compound, symmetry, case, functional, magnetic moment [Bohr magnetons per atom]
CrHfN4Ti2, "R3m, No. 160", at 6 GPa, r²SCAN, 0.29
Co3MnSe2Te2, "Cmm2, No. 35", -, vdW-DF-cx, 0.23